First-principles data

crystal, symmetry, case, functional, remark, result
tetragonal CrMn2Ni5, I4/mmm, -, PET-OMat-S (machine-learned potential), -, cell volume per atom 11.5 A^3/atom
orthorhombic BaCdO2, Pnma, -, SevenNet-l3i5 (machine-learned potential), -, heat of formation -1.81 eV/atom
trigonal FeCoNi2, P-3m1, "(11-20)-oriented surface, 3.7 Å film", HSE06, doubtful: it includes the strain energy of another functional's geometry, E_surf 1.59 J/m^2
monoclinic HfZr2TiN4, C2/m, "(010)-oriented surface, 7.9 Å film", SOGGA, -, "near-Fermi-level density of states (DOS, window half-width ≈ 0.2 eV) 0.471 states/eV per atom"